[r²SCAN with HSE06 band edges] orthorhombic distrontium silicide [#62], vacant silicon site (VSi) (remark: further charges may be stable): unpaired electrons (charge +2) = 0.00, unpaired electrons (charge +1) = 1
[r²SCAN with HSE06 band edges] monoclinic BrHK₂O [#11], chlorine-for-oxygen substitution (ClO): unpaired electrons (charge +1) = 0.00, unpaired electrons (charge 0) = 1, unpaired electrons (charge -1) = 0.00
[r²SCAN with HSE06 band edges] rhombohedral CdO₆Rb₂Se₂ [#166], chlorine-for-oxygen substitution (ClO): unpaired electrons (charge +1) = 0.00, unpaired electrons (charge 0) = 1, unpaired electrons (charge -1) = 0.00
[r²SCAN with HSE06 band edges] rhombohedral B₂BiO₆Sc [#148], vacant boron site (VB) (remark: further charges may be stable): unpaired electrons (charge +2) = 1, unpaired electrons (charge +1) = 0.00, unpaired electrons (charge -3) = 0.00
[r²SCAN with HSE06 band edges] cassiterite (tin dioxide), copper interstitial (Cuᵢ): unpaired electrons (charge +2) = 1, unpaired electrons (charge +1) = 0.00
[r²SCAN with HSE06 band edges] tetragonal AsBaFMg [#129], chromium-for-magnesium substitution (CrMg): unpaired electrons (charge +2) = 2, unpaired electrons (charge +1) = 3, unpaired electrons (charge 0) = 4, unpaired electrons (charge -1) = 5
[r²SCAN with HSE06 band edges] Ba5Ta4O15 [P-3m1], F on O's site, site 6i at 0.16 0.84 0.39 (remark: further charges may be stable): unpaired electrons (charge +1) = 0.00, unpaired electrons (charge 0) = 1
[r²SCAN+rVV10 with HSE06 band edges] trigonal GeInTe₃ [#162], arsenic-for-tellurium substitution (AsTe) (remark: further charges may be stable): unpaired electrons (charge +2) = 1, unpaired electrons (charge -1) = 0.00
[r²SCAN with HSE06 band edges] orthorhombic Ir₂S₃ (iridium(III) sulfide) [#60], interstitial sulfur (Sᵢ): unpaired electrons (charge +2) = 0.00, unpaired electrons (charge +1) = 1, unpaired electrons (charge 0) = 0.00
[r²SCAN with HSE06 band edges] cubic K₃N₁₁P₆ [#213], interstitial potassium (Kᵢ): unpaired electrons (charge +1) = 0.00, unpaired electrons (charge 0) = 1
[r²SCAN with HSE06 band edges] tetragonal SrS₃ (strontium trisulfide) [#113], hydrogen interstitial (Hᵢ): unpaired electrons (charge +1) = 0.00, unpaired electrons (charge 0) = 1, unpaired electrons (charge -1) = 0.00
[r²SCAN with HSE06 band edges] alpha-quartz silica [#154], lithium interstitial (Liᵢ) (remark: further charges may be stable): unpaired electrons (charge +1) = 0.00, unpaired electrons (charge 0) = 1
[r²SCAN+rVV10 with HSE06 band edges] tetragonal LiO₂Rb₅Te [#123], vacant tellurium site (VTe) (remark: further charges may be stable): unpaired electrons (charge +2) = 0.00, unpaired electrons (charge +1) = 1, unpaired electrons (charge 0) = 0.00
[r²SCAN with HSE06 band edges] BaGa(BO3)F2 [P63/m], B vacancy (remark: further charges may be stable): unpaired electrons (charge +2) = 1, unpaired electrons (charge +1) = 0.00, unpaired electrons (charge -1) = 0.00, unpaired electrons (charge -3) = 0.00
[r²SCAN with HSE06 band edges] hexagonal LaSeF (lanthanum fluoride selenide) [#194], interstitial fluorine (Fᵢ): unpaired electrons (charge +1) = 0.00, unpaired electrons (charge 0) = 1, unpaired electrons (charge -1) = 0.00
[r²SCAN+rVV10 with HSE06 band edges] rhombohedral PtS₂ (platinum disulfide) [#166], nitrogen-for-sulfur substitution (NS): unpaired electrons (charge +1) = 0.00, unpaired electrons (charge 0) = 1, unpaired electrons (charge -1) = 0.00
[r²SCAN with HSE06 band edges] alpha-zinc metaphosphate, sulfur-for-oxygen substitution (SO), Wyckoff position 8f (0.12, 0.07, 0.66) (remark: further charges may be stable): unpaired electrons (charge +3) = 1, unpaired electrons (charge +2) = 0.00, unpaired electrons (charge +1) = 1, unpaired electrons (charge 0) = 0.00
[r²SCAN with HSE06 band edges] monoclinic Ba₂F₁₀Mg₃ [#12], interstitial fluorine (Fᵢ): unpaired electrons (charge +1) = 0.00, unpaired electrons (charge 0) = 1, unpaired electrons (charge -1) = 0.00
[r²SCAN with HSE06 band edges] tetragonal ZnGa₂Se₄ (zinc gallium selenide) [#111], vacant gallium site (VGa) (remark: further charges may be stable): unpaired electrons (charge +1) = 0.00, unpaired electrons (charge 0) = 1, unpaired electrons (charge -1) = 0.00, unpaired electrons (charge -2) = 1, unpaired electrons (charge -3) = 0.00
[r²SCAN with HSE06 band edges] spodumene (AlLiO₆Si₂), aluminum on the silicon site (AlSi): unpaired electrons (charge +1) = 0.00, unpaired electrons (charge 0) = 1, unpaired electrons (charge -1) = 0.00
[r²SCAN with HSE06 band edges] cubic Mg₆O₈Ti [#225], aluminum-for-magnesium substitution (AlMg): unpaired electrons (charge +1) = 0.00, unpaired electrons (charge 0) = 1
[r²SCAN with HSE06 band edges] monoclinic ordered Sc₀.₂₅Al₀.₇₅N [#8], nitrogen on the aluminum site (NAl), at (0.49, 0, 0.49), Wyckoff 2a: unpaired electrons (charge +2) = 0.00, unpaired electrons (charge 0) = 0.00, unpaired electrons (charge -1) = 1, unpaired electrons (charge -2) = 0.00, unpaired electrons (charge -3) = 1, unpaired electrons (charge -4) = 0.00
[r²SCAN with HSE06 band edges] BaMo4O8(PO4)2 [I-42m], interstitial Ba (remark: further charges may be stable): unpaired electrons (charge +2) = 0.00, unpaired electrons (charge +1) = 1
[r²SCAN+rVV10 with HSE06 band edges] orthorhombic NbOF₃ (niobium oxytrifluoride) [#63], vacant oxygen site (VO): unpaired electrons (charge +2) = 0.00, unpaired electrons (charge +1) = 1
[r²SCAN with HSE06 band edges] monoclinic O₆Sc₃Y [#11], magnesium-for-yttrium substitution (MgY): unpaired electrons (charge +1) = 0.00, unpaired electrons (charge 0) = 1, unpaired electrons (charge -1) = 0.00
[r²SCAN+rVV10 with HSE06 band edges] tetragonal ordered Mg₀.₂₅Hg₀.₂₅Zn₀.₅Se [#121], nitrogen-for-selenium substitution (NSe) (remark: further charges may be stable): unpaired electrons (charge 0) = 1, unpaired electrons (charge -1) = 0.00
[r²SCAN with HSE06 band edges] Ba2Mg(BO3)2 [R-3m], Mg on Ba's site: unpaired electrons (charge +1) = 1, unpaired electrons (charge 0) = 0.00, unpaired electrons (charge -1) = 1, unpaired electrons (charge -2) = 0.00
[r²SCAN with HSE06 band edges] trigonal Ba₅O₉Pt₂ [#150], carbon-for-oxygen substitution (CO), 3f site at (0.15, 0, 0.5): unpaired electrons (charge +2) = 0.00, unpaired electrons (charge +1) = 1, unpaired electrons (charge 0) = 0.00, unpaired electrons (charge -1) = 1, unpaired electrons (charge -2) = 0.00
[r²SCAN with HSE06 band edges] low-temperature monoclinic bismuth phosphate, nitrogen-for-oxygen substitution (NO), reduced coordinates (0.35, 0.6, 0.04), position 4e: unpaired electrons (charge +3) = 0.00, unpaired electrons (charge +2) = 1, unpaired electrons (charge +1) = 0.00, unpaired electrons (charge 0) = 1, unpaired electrons (charge -1) = 0.00
[r²SCAN with HSE06 band edges] orthorhombic MgO₅Te₂ [#60], nitrogen-for-oxygen substitution (NO), 4c site (0, 0.44, 0.25) (remark: further charges may be stable): unpaired electrons (charge 0) = 1, unpaired electrons (charge -1) = 0.00
[r²SCAN+rVV10 with HSE06 band edges] chalcopyrite As₂MgSn, antimony-for-tin substitution (SbSn): unpaired electrons (charge +1) = 0.00, unpaired electrons (charge 0) = 1
[r²SCAN with HSE06 band edges] LaMg2NbN4 [Pmn21], Mg vacancy: unpaired electrons (charge +3) = 1, unpaired electrons (charge -2) = 0.00